{"compound": "bulk crystalline LaF3", "space_group": "P-3c1", "system": "etch reaction LaF3(s) + pyridine(g) → LaF3(py)(g) (py = pyridine)", "method": "r2SCAN+rVV10", "overall reaction energy, normalized per atom removed [eV]": 3.51}
{"compound": "a-HfO2 with a surface OH coverage of 6.7 per nm²", "system": "tetrakis(tert-butoxo)hafnium adsorbed on a full inhibitor layer of butanethiol (bound by BuSH + OH* → C4H9S* + H2O; 3.3 per nm²), less one molecule per cell,, 1.19 nm² surface unit cell", "method": "HSE06-D3(BJ)//r2SCAN+rVV10", "remark": "not checked against measurements; crowded by its periodic images; one patch of a glass that a learned potential made", "molecular adsorption energy (negative if bound) [eV]": -1.08}
{"compound": "In2O3 in the amorphous phase", "system": "In atom (bonded to 5 O; 3.73 Å from the defect) at an O vacancy holding two H (charge +2; as one H on metal and a hydroxyl; the missing O was bonded to 4 In; nearest metals In at 2.0 Å, In at 2.3 Å, In at 2.4 Å, In at 3.0 Å and In at 3.7 Å)", "method": "LAK on r2SCAN geometries", "remark": "such values missed their lab check, which had only other elements; a learned potential made the glass; the sign means little, as η is near 1", "¹¹⁵In quadrupolar coupling constant C_Q [MHz]": 231}
{"compound": "the gas-phase reaction BiH2(NH2) → BiH + NH3", "method": "PBE0-D3(BJ)", "remark": "not checked against measurements; spin-orbit coupling is treated only roughly", "ΔH(298 K) of reaction [kJ mol⁻¹]": -25.4, "entropy of reaction at 298 K and 1 bar [J/(mol K)]": 112}
{"compound": "Rh_2 supported on non-terminated Si(100) with a p(2×2) buckled-dimer structure", "system": "lowest energy found, reactions with the surface allowed", "method": "HSE06+D3(BJ)//r2SCAN+rVV10", "remark": "the same calculation in r2SCAN+rVV10 missed its lab check; it reacts with the surface, and a lower structure may well be missing; the program warned about an electronic state", "average binding energy per atom of the supported cluster, free-atom reference (positive = bound) [eV]": 4.88}
{"compound": "missing oxygen atom in amorphous In-Ga oxide with an In-to-Ga atomic ratio of 1:1", "system": "sample #7, 180 atoms", "method": "DD-PBE0", "remark": "a learned potential made the glass; not checked against measurements; corrected for the glass's own relaxation", "long-range migration barrier from the lowest-energy site, charge state +2 [eV]": 1.37}
{"compound": "N on O's site in amorphous Ga-Zn oxide (Ga:Zn = 2:1)", "system": "at an O site originally bonded to Ga at 1.85 Å, Ga at 2.03 Å, Zn at 2.12 Å, Zn at 2.15 Å, Fermi level at the conduction band minimum, against ½N2 and ½O2", "method": "HSE06 (relaxed in HSE06)", "remark": "a learned potential made the glass; not checked against measurements, and a related check on crystals missed; one site in one model", "formation energy in charge state 0 [eV]": 4.70, "formation energy in charge state -1 [eV]": 3.20}
{"compound": "H2PO4⁻-mediated Hf–O bond scission in the HfO2 model cluster Hf(OH)3-OHf(OH)3 in water", "system": "3 additional explicit water molecules, 1 M etchant, pathway in which the metal first binds the incoming group", "method": "ωB97M-V/SMD//B3LYP-D4", "remark": "this method missed its lab check; includes the metal's uptake of water; the metal may hold too few waters; forms with a further bridge, which can be much lower, were left out", "free energy of the product complex with respect to the isolated reactants at 25 °C [kJ mol⁻¹]": -66.1}
{"compound": "gaseous ZrF(OH)2", "system": "name: fluorodihydroxozirconium", "method": "binary-encounter-Bethe (BEB) theory on Hartree-Fock orbitals with an ωB97M-V threshold", "remark": "not checked against measurements; Hartree-Fock's electronic state may differ from DFT's", "8 eV total electron ionisation (EI) cross-section [Å²]": 0.165, "10 eV total electron ionisation (EI) cross-section [Å²]": 0.494, "12 eV total electron ionisation (EI) cross-section [Å²]": 0.769, "15 eV total electron ionisation (EI) cross-section [Å²]": 1.30, "20 eV total electron ionisation (EI) cross-section [Å²]": 2.81, "30 eV total electron ionisation (EI) cross-section [Å²]": 5.28}
{"compound": "gas-phase dissociative electron attachment e⁻ + PtMe3(OH) → PtMe2(OH) + CH3⁻", "method": "CCSD(T)//ωB97X-D3(BJ)", "remark": "not checked against measurements", "thermodynamic threshold (T = 0 K) [eV]": 2.15}
{"compound": "amorphous In-Zn-O with In:Zn = 1:1", "system": "In atom (with a share of the trapped electrons; neighbours O at 2.06, 2.23, 2.24 and 2.26 Å; nearest metal Zn at 2.73 Å; 4.39 Å from the defect) at interstitial H (charge -1; as a hydroxyl; nearest metals Zn at 2.4 Å, Zn at 2.5 Å, In at 2.5 Å, In at 2.6 Å and In at 2.7 Å)", "method": "r2SCAN ΔSCF", "remark": "not checked against measurements; a learned potential made the glass; it may ionize in a larger cell; metals trap two of the electrons, and in HSE06 such forms are almost never as stable as charge +1; includes a lasting rearrangement of the glass; without the cell's charged background, about 0.2 eV higher per unit of positive charge", "ΔBE(In 3d) relative to the In mean in the defect-free film [eV]": -0.49}
{"compound": "low quartz (SiO2)", "system": "Cu_Si center, net magnetization 3 μB (q = 0), 2 μB (q = -1)", "method": "HISS", "remark": "from an extrapolated curve; such barriers missed their lab check, and real ones can be far lower", "classical thermal barrier for hole capture from the 1D configuration-coordinate model, starting charge state -1 [eV]": 0.57}
{"compound": "the gas-phase reaction Zr(N(CH3)2)4 + Si(NH2)4 → Zr(NHSi(NH2)3)(N(CH3)2)3 + HN(CH3)2", "system": "second reactant: a molecular model of an amino group; surface modeled: silicon nitride", "method": "ωB97X-D3(BJ)", "remark": "another of the model's groups binds in the highest saddle, which may lie too low", "S(TS) − S(separated reactants) at 298 K and 1 bar on the singlet spin surface [J/(mol K)]": -215.5, "vibrational zero-point component of Δ‡H on the singlet PES referenced to the separated reactants [kJ mol⁻¹]": 1.0}
{"compound": "the gas-phase reaction InH2(NMe2) → InH3 + MeN=CH2", "method": "transition-state theory on ωB97M-V//PBE0-D3(BJ)", "remark": "not checked against measurements", "log10 k∞ (s⁻¹) at 200 °C": -2.6, "log10 k∞ (s⁻¹) at 300 °C": 0.2, "log10 k∞ (s⁻¹) at 400 °C": 2.2}
{"compound": "wurtzite GaN", "space_group": "P63mc", "system": "O_N–H_i, charge 0, Cs symmetry, local vibrational mode: the highest of 4", "method": "r2SCAN meta-GGA", "proportion of the vibrational mode's kinetic energy localised on the hydrogen of the defect": 0.98, "polar angle θ of the displacement relative to c (defect H) [°]": 90}
{"compound": "the aqueous oxidation of the Si-Si bond of SiH(OH)-SiH2 in the ring SiH(OH)(SiH2)4 (a cluster model of amorphous silicon) by HO2⁻", "system": "3 further explicit waters, etchant at 1 mol/L, multistep oxidation", "method": "ωB97M-V/C-PCM//B3LYP-D4", "remark": "this method missed its lab check", "ΔG‡(25 °C, largest rise from reactants or any earlier minimum) [kJ mol⁻¹]": 25.2, "lg(k/s⁻¹) per bond from Eyring theory at 25 °C and c(etchant) = 1 mol/L": 8.4}